Calculations on the aqueous cleavage of the Ga-As bond of GaCl2(H2O)-AsH2 (a cluster model of GaAs) by OH⁻ (3 further explicit waters, etchant at 1 mol/L, hydrolysis) with ωB97M-V/SMD//B3LYP-D4 (remark: this method missed its lab check; the metal has fewer neighbors than in many solids, so may react far more easily than its film; the metal may hold too few waters; ωB97M-V's barriers on metals are below measured ones) yield a gas-phase electronic energy component of the Gibbs free energy of activation at 25 °C of 110.8 kJ/mol, a continuum solvation component of the Gibbs free energy barrier at 25 °C of -3.6 kJ/mol, a ΔZPVE term in ΔG‡ (25 °C) of -3.6 kJ/mol, a thermal enthalpy part of the Gibbs energy barrier at 25 °C of -3.1 kJ/mol and a ΔG‡ − ΔH‡ at 25 °C (entropic term, −TΔS‡) of 5.8 kJ/mol.